Calculated properties

The (001) surface of CsI3 (Pnma) (5.2 Å film) was studied in GGA-PBE, where its CBM depth below vacuum equals 4.0 eV.